DFT results

Compound	Symmetry	Case	Functional	Remark	Result
a-SiO2 (4.1 F/nm²)	-	etch step (*O)2SiF2 + COF2(g) → (*O)SiF3 + *OCOF (COF2 breaking the Si-O back bond; once the site has reacted with 1 HF), at the Si that starts bonded to F at 1.56, F at 1.57, O at 1.60 and O at 1.60 Å, whose 1.60 Å bond breaks, 1.45 nm² cell	transition-state theory on r2SCAN+rVV10	this method missed its lab check on barriers; one patch of a glass that a learned potential made; one site of one small amorphous model; the surface is metastable, as it has a lower form	log₁₀ of the barrier-crossing rate (s⁻¹ per free site) from the gas phase at 25 °C and 1 Torr -23.2; log₁₀ of the barrier-crossing rate (s⁻¹ per free site) from the gas phase at 250 °C and 1 Torr -13.1; log₁₀ of the barrier-crossing rate (s⁻¹ per free site) from the gas phase at 600 °C and 1 Torr -7.5; common logarithm of the rate coefficient in s⁻¹ for crossing the barrier from the adsorbed state at 25 °C -19.4; common logarithm of the rate coefficient in s⁻¹ for crossing the barrier from the adsorbed state at 250 °C -6.3; common logarithm of the rate coefficient in s⁻¹ for crossing the barrier from the adsorbed state at 600 °C 0.6
TiSi	Pnma	interstitial P, most stable site, P taken from PH3 with release of H2	PBEsol on rescaled r2SCAN geometries	not checked against measurements	solution energy without ZPE correction 2.60 eV; E_sol incl. r2SCAN ZPE 2.43 eV